r2SCAN+SOC run on δ-WN (P-6m2), +2% biaxial strain in the (10-10) plane, other dimensions held finished: density of electronic states g(E) within roughly 0.2 eV on either side of the Fermi level = 0.548 states/eV per atom, Fermi velocity averaged over the Fermi surface = 6.461 10⁵ m/s